DFT results

a free-standing (010) film of 6 cation layers cut from polar orthorhombic (Pca21) Hf0.5Zr0.5O2, polar axis c, Hf and Zr in alternate planes, with 2 NH3 taken up on each face per 27 Å² cell | r2SCAN+rVV10 (remark: not checked against measurements) | mean nearest-neighbor cation–anion distance in cation layer 1 from the surface (two-face average) 2.148 Å | mean nearest-neighbor cation–anion distance in cation layer 2 from the surface (two-face average) 2.138 Å | mean nearest-neighbor cation–anion distance in cation layer 3 from the surface (two-face average) 2.143 Å
a free-standing (112) film of 8 cation layers cut from tetragonal (P42/nmc) HfO2, indexed on a 3.6 × 3.6 × 5.2 Å cell, with 1 × (3 O replaced by 2 N) on each face per 36 Å² cell | r2SCAN+rVV10 (remark: not checked against measurements; the film left that phase as it relaxed, and what it became depends on the search) | average bond length in cation layer 1 from the surface with the higher vacuum level 2.049 Å | average bond length in cation layer 2 from the surface with the higher vacuum level 2.137 Å | average bond length in cation layer 3 from the surface with the higher vacuum level 2.132 Å | average bond length in cation layer 4 from the surface with the higher vacuum level 2.104 Å | average bond length in cation layer 5 from the surface with the higher vacuum level 2.104 Å | average bond length in cation layer 6 from the surface with the higher vacuum level 2.132 Å
a free-standing (001) film of 6 cation layers cut from polar orthorhombic (Pca21) ZrO2, polar axis c, with 1 × (F⁻ added on the positive face and O replaced by F on the negative face) per 27 Å² cell | r2SCAN+rVV10 (remark: not checked against measurements) | mean cation–anion bond length in cation layer 1 (numbered from the positively polarized face) 2.076 Å | mean cation–anion bond length in cation layer 2 (numbered from the positively polarized face) 2.158 Å | mean cation–anion bond length in cation layer 3 (numbered from the positively polarized face) 2.149 Å | mean cation–anion bond length in cation layer 4 (numbered from the positively polarized face) 2.150 Å | mean cation–anion bond length in cation layer 5 (numbered from the positively polarized face) 2.149 Å | mean cation–anion bond length in cation layer 6 (numbered from the positively polarized face) 2.101 Å
a free-standing (111) film of 5 cation layers cut from cubic (fluorite, Fm-3m) CeO2, bare | r2SCAN+rVV10 (remark: not checked against measurements) | mean nearest-neighbor cation–anion distance in cation layer 1 from the surface (two-face average) 2.342 Å | mean nearest-neighbor cation–anion distance in cation layer 2 from the surface (two-face average) 2.348 Å | mean nearest-neighbor cation–anion distance in cation layer 3 from the surface (two-face average) 2.350 Å
unsupported 8-cation-layer slab model of the (01-12) surface of α-Al$_2$O$_3$ (corundum, R-3c), indexed on a 4.8 × 4.8 × 13.0 Å cell, with 1 × (O added as a peroxide) on each face per 24 Å² cell | r2SCAN+rVV10 (remark: not checked against measurements) | mean nearest-neighbor cation–anion distance in cation layer 1 from the surface (two-face average) 1.866 Å | mean nearest-neighbor cation–anion distance in cation layer 2 from the surface (two-face average) 1.898 Å | mean nearest-neighbor cation–anion distance in cation layer 3 from the surface (two-face average) 1.894 Å | mean nearest-neighbor cation–anion distance in cation layer 4 from the surface (two-face average) 1.899 Å
(-201)-oriented freestanding β-Ga$_2$O$_3$ (C2/m) film 6 cation layers thick, indexed on a 12.2 × 3.0 × 5.8 Å cell, 2×1 cell, with 2 × (O replaced by 2 F) on each face per 45 Å² cell | r2SCAN+rVV10 (remark: not checked against measurements) | mean nearest-neighbor cation–anion distance in cation layer 1 from the surface (two-face average) 1.956 Å | mean nearest-neighbor cation–anion distance in cation layer 2 from the surface (two-face average) 1.911 Å | mean nearest-neighbor cation–anion distance in cation layer 3 from the surface (two-face average) 1.934 Å
unsupported (110) slab of rutile SnO$_2$ (space group P42/mnm) containing 3 cation layers, bare | r2SCAN+rVV10 (remark: not checked against measurements) | mean nearest-neighbor cation–anion distance in cation layer 1 from the surface (two-face average) 2.050 Å | mean nearest-neighbor cation–anion distance in cation layer 2 from the surface (two-face average) 2.060 Å